Calculated properties

With LDA, we obtain for Ni3Sn-type Ti3In a density of states within about 0.2 eV of the Fermi level of 1.058 states/eV per atom.
With revTPSS, we obtain for Al2GaP2As [I4mm, tetragonal] a density of states within about 0.2 eV of the Fermi level of 0.413 states/eV per atom.
Calculations on hexagonal close-packed platinum with HSE (remark: doubtful: differences from other cells or methods may come from unequal k-meshes, smearings or other settings) yield an energy relative to the fcc structure of 31.98 meV/atom.
With HSE, we obtain for Pr2Zr2O5S2 [I4/mmm, tetragonal] (at a pressure of 2.5 GPa) a largest spin moment on one atom of 1.902 μB.
With GGA-PBEsol, we obtain for γ′-Ni3Al [Pm-3m] (-0.8% uniaxial strain along [111]) a volume of 11 Å³/atom.
With r²SCAN, we obtain for Fe2Pd3Pt2Ni [Amm2, orthorhombic] a density of states within about 0.2 eV of the Fermi level of 0.820 states/eV per atom, a spin polarisation near the Fermi level of -54.64 % and a largest spin moment on one atom of 3.245 μB.
Calculations on La2CoGa8 [P4/mmm, tetragonal] with r²SCAN yield a volume of 20 Å³/atom.
With MACE-MPA-0 (machine-learned potential), we obtain for Co4Pd3Ir [Immm, orthorhombic] a lowest optical phonon at the zone centre (negative if imaginary) of 80.21 cm⁻¹.
Calculations on Hg4Se3S [P-1, triclinic] with r2SCAN+D4 (remark: doubtful: the cells may differ in a second way, such as a distortion that only some of them made, so their differences needn't come from the stated change) yield a reflectance at 589 nm of 30.16 %.
With GGA-PBEsol, we obtain for Sr2Ca2AsBiO [I4mm] (+1.5% biaxial strain in the (110) plane) a mean electron mass of 0.19 m_e.
With LDA, we obtain for SrSbO3 [C2/m, monoclinic] a bulk modulus of 139 GPa.
Calculations on YPdHg [P-62m, hexagonal] with r²SCAN yield a density of 10.21 g/cm³, a mean distance to the nearest neighbour of 2.893 Å, a lattice constant a of 7.756 Å, a lattice constant c of 3.710 Å and a mean distance from the Hg site to its 4 nearest neighbours of 2.832 Å.
Calculations on In2Cu2BiSb [P-4m2, tetragonal] (at a pressure of 2 GPa) with GGA-PBEsol yield a volume of 22 Å³/atom.
With r²SCAN, we obtain for LiYCr2O6 [Pmn2_1, orthorhombic] a largest spin moment on one atom of 2.140 μB.
With HSE12s, we obtain for PbMg2Cl6 [P-31m, trigonal] a computed smallest direct gap of 5.290 eV and a median energy of the optical transitions of 10.39 eV.
Calculations on Hf4MnPd3 [P4/mmm, tetragonal] with HISS yield a computed band gap of 0.0 eV.
With HSE, we obtain for Sr2TaNO3 [Immm, orthorhombic] (at a pressure of 6 GPa) a volume of 14 Å³/atom.
Calculations on HfCr6P4 [P-6m2, hexagonal] with r²SCAN yield an elastic constant C33 of 306.1 GPa, an elastic constant C44 of 131.1 GPa, a Poisson's ratio (Hill average) of 0.318, a longitudinal speed of sound in a polycrystal of 6.923 km/s, a transverse speed of sound in a polycrystal of 3.578 km/s and an elastic Debye temperature of 517.0 K.
Calculations on Si (silicon) [I4/mmm, tetragonal] with r²SCAN (remark: doubtful) yield a mean Fermi velocity of 18.25 10⁵ m/s.
Calculations on stannite Cu2CdSiTe4 [I-42m, tetragonal] (under biaxial strain of -3% in the (100) plane) with LDA yield a volume of 26 Å³/atom.
Calculations on MgCdZnHgS4 [Pmm2, orthorhombic] with HSE yield a computed band gap of 2.2 eV.
With GGA-PBEsol, we obtain for LaInSeTe [R3m, rhombohedral] (remark: without LO-TO splitting) a top optical phonon of 148 cm-1.
Calculations on HfZrCu2Ga2 [P-6m2, hexagonal] (P-6m2 chemical order, 25% hetero-pairs) with GGA-PBEsol yield a volume of 16 Å³/atom.
With GGA-PBEsol, we obtain for Li3InSc8Ni4 [I4/mmm] a computed band gap of 0.0 eV.
With MACE-MPA-0 (machine-learned potential), we obtain for Hg3WN4 [I-42m, tetragonal] a volume of 17 Å³/atom.
Calculations on YbCo2Ga2 [I4/mmm] (-2% biaxial strain in the (001) plane) with r²SCAN yield an energy relative to the unstrained cell of 4.641 meV/atom.
Calculations on W3MoSe8 [P-6m2, hexagonal] with HSE06+D3(BJ) (remark: doubtful: it includes the strain energy of another functional's geometry) yield an energy of formation of -0.6 eV/atom.
Calculations on SrPdNiAl5 [Imm2, orthorhombic] with HSE yield a volume of 18 Å³/atom.
With r²SCAN, we obtain for MgHg5S2Te4 [P3m1] (+2.4% biaxial strain in the (0001) plane, other dimensions held) a mean distance to the nearest neighbour of 2.745 Å, a shortest distance from Te to its first shell of neighbours of 2.813 Å and a longest distance from Te to its first shell of neighbours of 2.880 Å.
With HSE, we obtain for Au2CuSn [R3m, rhombohedral] a lowest optical phonon at the zone centre (negative if imaginary) of 69.42 cm⁻¹.
Calculations on HfTa2WO10 [P4, tetragonal] (at a pressure of 10 GPa) with PBE0 yield an onset of strong absorption (10 per μm) of 5.922 eV, a reflectance at 589 nm of 12.66 %, a refractive index at 589 nm of 2.105, an extinction coefficient at 589 nm of 0.000, a refractive index at 193 nm of 2.788 and an extinction coefficient at 193 nm of 0.575.
Calculations on alpha-gallium(III) oxide (shear strain of +2.25% between the [11-20] and [1-100] directions) with r²SCAN yield a median energy of the optical transitions of 10.64 eV, an energy relative to the unstrained cell of 1.671 meV/atom and a shear stress of 2.476 GPa.